## Cs2Ge5La4Se7Y2(001) [P1, No. 1]
r2SCAN meta-GGA results
surface energy σ: 0.2 J/m^2

## Cu7NiO4(10-14) [R-3m, No. 166]
r2SCAN meta-GGA results
remark: may be polar
surface energy σ: 1.0 J/m^2